Simulation summary

rhombohedral ordered Mg₀.₅Zn₀.₅Se in R3̄m, under 0.5 GPa pressure
functional: DFT (PBE)
relative volume change: -0.749 %

Ca2ZrPbO6 in P4/mmm
functional: SevenNet-l3i5 (machine-learned potential)
formation energy from the elements: -2.27 eV per atom